We ran ωB97M-V//ωB97X-D3(BJ) on the gas-phase dissociation LaH(vinyl)2⁺ (rearranged) → LaH(vinyl)⁺ + C2H3 (remark: not checked against measurements) and found that its ΔE of dissociation at 0 K is 3.55 eV.
When the gas-phase dissociation InMe3(CO)⁺ → InMe2(CO)⁺ + CH3 is calculated with ωB97M-V//ωB97X-D3(BJ) (remark: not checked against measurements), the ΔE of dissociation at 0 K is 0.46 eV.
When the gas-phase dissociation TiCpBr⁺ → TiCp + Br⁺ is calculated with ωB97M-V//ωB97X-D3(BJ) (remark: not checked against measurements; a ground state's spin is unsure), the ΔE of dissociation at 0 K is 9.70 eV.
When the fragmentation of gaseous HCHO⁺ to CH2⁺ and a neutral O atom is calculated with ωB97M-V//ωB97X-D3(BJ) (remark: not checked against measurements), the ΔE of dissociation at 0 K is 7.23 eV.
When the gas-phase reaction SF4Cl⁻ → SF4⁻ + Cl is calculated with ωB97M-V//ωB97X-D3(BJ) (remark: not checked against measurements), the ΔE of dissociation at 0 K is 3.05 eV.
We ran ωB97M-V//ωB97X-D3(BJ) on the gas-phase dissociation PCl2(NEt2)⁺ → PCl2 + NEt2⁺ (rearranged) (remark: not checked against measurements; the ion is at best metastable) and found that its ΔE of dissociation at 0 K is -0.23 eV.
When the fragmentation of gaseous MgBr(OH)⁺ to Mg(OH)⁺ and a neutral Br atom is calculated with ωB97M-V//ωB97X-D3(BJ) (remark: not checked against measurements), the ΔE of dissociation at 0 K is 1.15 eV.
When the gas-phase dissociation BCpCl2⁻ → BCpCl + Cl⁻ is calculated with ωB97M-V//ωB97X-D3(BJ) (remark: not checked against measurements), the ΔE of dissociation at 0 K is 2.24 eV.
We ran ωB97M-V//ωB97X-D3(BJ) on the gas-phase dissociation nBu⁻ → C2H5⁻ + C2H4 (parent molecule: butyl radical) (remark: not checked against measurements; the ion is at best metastable) and found that its ΔE of dissociation at 0 K is 1.15 eV.
When the gas-phase dissociation Ir(allyl)(CO)2⁻ → Ir(CO)2⁻ + allyl is calculated with ωB97M-V//ωB97X-D3(BJ) (remark: not checked against measurements; far from the other functionals), the ΔE of dissociation at 0 K is 2.28 eV.
We ran ωB97M-V//ωB97X-D3(BJ) on the gas-phase dissociation iBu⁺ (rearranged) → CH3CH(CH)CH3 + H⁺ (parent molecule: isobutyl radical) (remark: not checked against measurements) and found that its ΔE of dissociation at 0 K is 11.71 eV.
When the gas-phase dissociation MoCl4(NCMe)2⁻ → MoCl3(NCMe)2 + Cl⁻ (NCMe: acetonitrile) is calculated with ωB97M-V//ωB97X-D3(BJ) (remark: not checked against measurements), the ΔE of dissociation at 0 K is 1.88 eV.
We ran ωB97M-V//ωB97X-D3(BJ) on the unimolecular decomposition MoOCl(OH)⁻ → Cl⁻ + MoO(OH) in vacuum (remark: not checked against measurements) and found that its ΔE of dissociation at 0 K is 2.45 eV.
We ran ωB97M-V//ωB97X-D3(BJ) on removal of a neutral AsH3 fragment from CoCl2(AsH3)⁺ in vacuum to leave CoCl2⁺ (remark: not checked against measurements; a ground state's spin is unsure) and found that its ΔE of dissociation at 0 K is 1.96 eV.
When the gas-phase dissociation GeMe3(OtBu)⁺ → GeMe3 + OtBu⁺ (rearranged) is calculated with ωB97M-V//ωB97X-D3(BJ) (remark: not checked against measurements), the ΔE of dissociation at 0 K is 1.27 eV.
We ran ωB97M-V//ωB97X-D3(BJ) on the gas-phase dissociation GaMe2(dmae)⁺ → GaMe(dmae) + CH3⁺ (dmae: 2-dimethylaminoethoxo) (remark: not checked against measurements) and found that its ΔE of dissociation at 0 K is 5.08 eV.
We ran ωB97M-V//ωB97X-D3(BJ) on the gas-phase reaction Ru(C6H6)(C4H6)⁻ → Ru(C4H6)⁻ + C6H6 (ligand: butadiene) (remark: not checked against measurements; the ion is at best metastable) and found that its ΔE of dissociation at 0 K is 2.08 eV.
We ran ωB97M-V//ωB97X-D3(BJ) on the gas-phase dissociation Te(NH2)(NEtMe)⁻ → Te(NEtMe)⁻ + NH2 (remark: not checked against measurements) and found that its ΔE of dissociation at 0 K is 0.86 eV.
When the gas-phase fragmentation [CF3OH]⁻ (weakly associated fragments) → [CF3]⁻ + OH (parent molecule: trifluoromethanol) is calculated with ωB97M-V//ωB97X-D3(BJ) (remark: not checked against measurements), the ΔE of dissociation at 0 K is 3.67 eV.
We ran ωB97M-V//ωB97X-D3(BJ) on the gas-phase dissociation CuI2⁺ → CuI⁺ + I (remark: not checked against measurements; the double hybrid and the other functionals disagree; includes a large, rough spin-orbit shift; a ground state's spin is unsure) and found that its ΔE of dissociation at 0 K is 1.57 eV.
When the gas-phase dissociation Mo(NtBu)Me⁺ → Mo(NtBu) + CH3⁺ is calculated with ωB97M-V//ωB97X-D3(BJ) (remark: not checked against measurements; a ground state's spin is unsure), the ΔE of dissociation at 0 K is 6.21 eV.
When the gas-phase dissociation Ga(SMe)3⁻ → Ga(SMe)2 + SMe⁻ is calculated with ωB97M-V//ωB97X-D3(BJ) (remark: not checked against measurements), the ΔE of dissociation at 0 K is 2.36 eV.
When the gas-phase reaction Re(OH)2⁻ → Re(OH) + OH⁻ is calculated with ωB97M-V//ωB97X-D3(BJ) (remark: not checked against measurements; includes a large, rough spin-orbit shift), the ΔE of dissociation at 0 K is 3.74 eV.
We ran ωB97M-V//ωB97X-D3(BJ) on the gas-phase dissociation Mo(allyl)(CO)2⁺ → Mo(allyl)(CO)⁺ + CO (remark: not checked against measurements; far from the other functionals; a ground state's spin is unsure) and found that its ΔE of dissociation at 0 K is 1.33 eV.